Within r2SCAN+rVV10, the reaction SiCl2(g) → SiCl2* (addition to dangling bonds; the Si atom bridges the two sites) at the two atoms of one dimer (bare Si and bare Si) on clean Si(001)-2×1 (2.36 nm² cell) is found to have a product Si-Si bond distance (shorter of the two bonds formed) of 2.31 Å and a final-state Si–Si bond length for the longer of the two newly formed bonds of 2.32 Å.
The reaction SiH2Cl2(g) → SiHCl2* + H* (dissociative adsorption; SiHCl2 goes to the Si atom and H to the Ge atom) at the two atoms of one dimer (bare Si and bare Ge) on adsorbate-free Si0.5Ge0.5(001)-(2×1) with its in-plane lattice constrained to that of Si (−2.0%) (A = 2.36 nm² per surface cell) was studied in r2SCAN+rVV10 (remark: one random arrangement of the alloy), where its interatomic distance of the newly created Si-Si bond in the reaction product equals 2.32 Å and its d(H-Ge) of the new bond, product equals 1.54 Å.
The reaction SiHCl(g) + H* → SiH2Cl* (insertion in a surface bond) at a surface Si atom on 4H-SiC(11-20) covered with H (A = 1.07 nm² per surface cell) was studied in r2SCAN+rVV10, where its interatomic distance of the newly created Si-Si bond in the reaction product equals 2.37 Å and its d(Si-H) of the new bond, product equals 1.48 Å.